compound	space group	case	method	remark	result
Mg2Si	Pnma	(001)-oriented surface, 8.0 Å film	optB86b-vdW	-	work function 3.66 eV
Ba2UMnO6	Fm-3m	-	r2SCAN0	doubtful	calculated widest gap in the density of states around EF 2.700 eV